Calculated properties

formula, system, functional, remark, Hf 4f7/2 binding energy shift relative to the substrate peak [eV]
hydroxylated monoclinic HfO2 (-111) facet with 2.3 terminal OH and 2.3 μ-OH groups per nm², "surface Hf atom (bonded to 6 O, and to Cl of the adsorbate; 1.9 Å below the adsorbate-free surface's top heavy atom; one of 2 alike) beside the adsorbed product of the step O-H* + Si2Cl6 → O-Si(SiCl3)Cl2* + HCl (SiCl3 = trichlorosilyl), coverage = 0.76/nm2", PBEsol ΔSCF on r2SCAN+rVV10 geometries, "its lab check passed, but had no case like this; the product may have lower forms; less sure, as electrons probably drifted into a level that the hole pulls down; less sure for a transition metal in a compound", 0.16